Computed values

Crystal, Space group, Case, Theory, Remark, Isotropic ²⁷Al hyperfine coupling a [MHz], Axial ²⁷Al hyperfine coupling b (A∥ = a + 2b) [MHz]
wurtzite AlN, P6_3mc, "Ti incorporated on the Al sublattice next to S incorporated on the N sublattice, charge 0, spin 1, about C3v symmetry, nucleus: Al with 4 N at 1.89 to 1.93 Å, 4.35 Å from the atom with the most spin", HSE06, the isotropic part lacks core polarization, -2.24, -0.04
alpha-Al2O3, R-3c, "Si on Al's site next to Zr on Al's site, charge +1, spin 1/2, about C1 symmetry, nucleus: Al with 6 O at 1.84 to 1.98 Å, 3.57 Å from the atom with the most spin", r²SCAN on HSE06 geometries, this charge is never the stable one; the isotropic part lacks core polarization, 10.0, 0.76